A pair made of Hf-site Sc and an interstitial H atom in monoclinic HfO2 (P2_1/c) (total spin moment of 1 μB in the -1 charge state and 0 μB in the -2 charge state) was studied in DD-r2SCAN (remark: one charge is never the lowest (negative U); the pair isn't bound at some charges; one vibration describes it poorly; such values missed their lab check), where its dimensionless Huang–Rhys coupling constant S for the defect relaxing in charge state -1 from its charge -2 geometry equals 19, its effective mode energy in charge state -1, one-dimensional -1/-2 configuration coordinate equals 100 meV, its dimensionless Huang–Rhys coupling constant S for the defect relaxing in charge state -2 from its charge -1 geometry equals 61 and its effective mode energy in charge state -2, one-dimensional -1/-2 configuration coordinate equals 54 meV.

Br on O's site in α-quartz SiO2 (P3221) (net spin 0 μB at charge +1 and 1 μB at charge 0) was studied in DD-r2SCAN (remark: one vibration describes it poorly; such values missed their lab check), where its dimensionless Huang–Rhys coupling constant S for the defect relaxing in charge state +1 from its charge 0 geometry equals 62, its effective mode energy in charge state +1, one-dimensional +1/0 configuration coordinate equals 51 meV, its effective mode energy in charge state 0, one-dimensional +1/0 configuration coordinate equals 50 meV and its spectral width of the emission at T = 0 K (h⁺ capture, initial q = 0) equals 0.71 eV.